DFT results

| Compound | Space group | Functional | Result |
|---|---|---|---|
| ScTiRuO6 | P-31c | r2SCAN | principal EFG component Vzz at the Sc site -0.50 ×10²¹ V/m²; Sc-site field-gradient asymmetry parameter 0.09; magnitude of e²qQ/h at the Sc site 2.67 MHz; position of the highest-frequency peak in the scandium NQR spectrum 0.572 MHz; principal EFG component Vzz at the Ti site 1.19 ×10²¹ V/m²; Ti-site field-gradient asymmetry parameter 0.04 |
| Rb2Pt3CmS6 | Fmmm | r2SCAN+rVV10 | shortest Pt–S bond length 2.33 Å; closest curium–sulfur separation 2.77 Å; shortest Rb–S bond length 3.27 Å |
| SnNaICl2 | P21/m | r2SCAN+rVV10 | shortest Sn–Cl bond length 2.59 Å; shortest Na–Cl bond length 2.72 Å; shortest Sn–I bond length 3.06 Å |
| In6CuRh5 | P2/m | r2SCAN | real permittivity ε′ at 633 nm -1.7; imaginary relative permittivity (2nk) at 633 nm 13 |
| Ga2Pd5Sc | I4/mmm | r2SCAN | principal EFG component Vzz at the Sc site -0.56 ×10²¹ V/m²; Sc-site field-gradient asymmetry parameter 0.00; magnitude of e²qQ/h at the Sc site 2.98 MHz; position of the highest-frequency peak in the scandium NQR spectrum 0.639 MHz; principal EFG component Vzz at the Ga site -3.95 ×10²¹ V/m²; Ga-site field-gradient asymmetry parameter 0.00 |
| Zn7V3O19SH3 | P63mc | r2SCAN shifted to the HSE06 gap | static index of refraction (electronic only) 1.94; high-frequency dielectric constant 3.78; RI at 589 nm 1.99; birefringence in the long-wavelength limit 0.012; birefringence Δn at 589 nm 0.015; Abbe value 27 |
| In2Mg2CaBa | P-3m1 | r2SCAN | (ρλ)_max (worst transport axis) 30.3 ×10⁻¹⁶ Ω m² |
| Ti2Zr | Cmcm | r2SCAN | N(EF) 1.13 per eV per atom |